{"formula": "Al2Te5", "sg": "Cmc21", "case": "under biaxial strain of +2% in the (001) plane", "xc": "rVV10", "remark": "without LO-TO splitting", "maximum zone-center phonon frequency (no LO-TO splitting) [1/cm]": 353}
{"formula": "Sc2ZrN3", "sg": "Immm", "case": "-1% [010] uniaxial strain", "xc": "LAK", "calculated band gap Eg [eV]": 0.00}
{"formula": "In2Al3P4Sb", "sg": "R3m", "case": "under biaxial strain of +1% in the (11-20) plane", "xc": "PBEsol", "calculated direct gap Eg,dir [eV]": 0.350}
{"formula": "Fr2MoAgI6", "sg": "Fm-3m", "xc": "optPBE-vdW", "atomic volume [Å3/atom]": 41.4}
{"formula": "RbLiTeCl6", "sg": "P312", "xc": "r2SCAN", "remark": "without LO-TO splitting", "maximum zone-center phonon frequency (no LO-TO splitting) [1/cm]": 300}
{"formula": "Mg5Se2Te3", "sg": "I-4m2", "case": "-1.6% [001] uniaxial strain", "xc": "HSE06", "calculated direct gap Eg,dir [eV]": 3.095}
{"formula": "Cu4Zn2Si2Se5S3", "sg": "P1", "xc": "PBEsol", "remark": "without LO-TO splitting", "maximum zone-center phonon frequency (no LO-TO splitting) [1/cm]": 474}
{"formula": "rock-salt TiN", "sg": "Fm-3m", "case": "+2% biaxial strain in the (111) plane", "xc": "GW (G0W0 from PBEsol)", "density of states N(E) averaged over approximately EF ± 0.2 eV [states/eV per atom]": 0.409, "⟨vF⟩ [10⁵ m/s]": 7.333}
{"formula": "FeCu2Sn4", "sg": "I4/mmm", "xc": "PBEsol+DMFT", "maximum PM-phase persistent d-shell moment [Bohr magnetons]": 0.579, "maximum short-time (τ = 0) d-shell moment [Bohr magnetons]": 1.855, "mass enhancement m*/m": 1.425}
{"formula": "copper(I) phosphate", "sg": "P-3m1", "xc": "SG4", "remark": "doubtful", "directional harmonic mean hole mass ⟨1/mh*⟩⁻¹ [m₀]": 2.412}
{"formula": "Mg2SiSn", "sg": "I4/mmm", "xc": "r2SCAN", "calculated band gap Eg [eV]": 0.00}
{"formula": "mercury gallium selenide", "sg": "P-42m", "xc": "revTPSS", "atomic volume [Å3/atom]": 26.2}
{"formula": "Ti3Sn", "sg": "Pm-3n", "xc": "HSE06", "formation enthalpy [eV per atom]": -0.28}
{"formula": "scandium oxysulfide", "sg": "P-3m1", "case": "+3% biaxial strain in (0001), no Poisson relaxation", "xc": "r2SCAN", "avg. NN distance rNN [Å]": 2.256, "shortest O nearest-neighbour distance [Å]": 2.126, "longest O bond length in the first coordination shell [Å]": 2.168}
{"formula": "CaTl2I4", "sg": "C2/m", "case": "-3.6% [010] uniaxial strain", "xc": "evGW0@PBEsol", "calculated direct gap Eg,dir [eV]": 4.152}
{"formula": "W3SnS6Se2", "sg": "P3m1", "xc": "rVV10", "density of states N(E) averaged over approximately EF ± 0.4 eV [states/eV per atom]": 0.091, "modulus of rigidity (Hill average) [GPa]": 23.90, "Hill-averaged Young's modulus [GPa]": 62.41, "elastic tensor component C11 [GPa]": 184.7, "elastic tensor component C12 [GPa]": 51.74, "elastic tensor component C13 [GPa]": 12.32}
{"formula": "Al5N4P", "sg": "I-4m2", "xc": "r2SCAN", "a-axis lattice constant [Å]": 3.255, "lattice parameter c [Å]": 22.68, "theoretical density [g/cm^3]": 3.067, "avg. NN distance rNN [Å]": 1.958}
{"formula": "YScAg4", "sg": "C2/m", "case": "under biaxial strain of +1.5% in the (010) plane", "xc": "r2SCAN", "atomic volume [Å3/atom]": 20.1}
{"formula": "H3BOF4", "sg": "P-1", "case": "3 GPa", "xc": "HSE06+D3(BJ)", "remark": "without LO-TO splitting", "maximum zone-center phonon frequency (no LO-TO splitting) [1/cm]": 3328}
{"formula": "In5AlN6", "sg": "P31m", "xc": "r2SCAN", "wavenumber of the lowest-lying optical phonon at the Brillouin zone centre (negative if imaginary) [1/cm]": 96.50, "orientation-averaged phonon thermal conductivity at 300 K [W/(m·K)]": 52.04, "phonon thermal conductivity κph in the plane normal to c at 300 K [W/(m·K)]": 49.79, "κph ∥ c at 300 K [W/(m·K)]": 56.55, "κl,avg (300 K, no isotope scattering) [W/(m·K)]": 52.35}
{"formula": "ZrTaSi2", "sg": "P21/m", "xc": "PET-OMat-S (machine-learned potential)", "wavenumber of the lowest-lying optical phonon at the Brillouin zone centre (negative if imaginary) [1/cm]": 111.5}
{"formula": "Y2Sc4In2PN", "sg": "I4/mmm", "xc": "HSE06", "formation enthalpy [eV per atom]": -1.03}
{"formula": "BiIn2SbTe6", "sg": "Pm", "xc": "PBEsol+D3(BJ)", "remark": "doubtful: the gap is so narrow that the bands may be crossed or inverted", "calculated band gap Eg [eV]": 0.03}
{"formula": "RbTaAs2", "sg": "I-42d", "xc": "HSE06", "calculated band gap Eg [eV]": 0.68}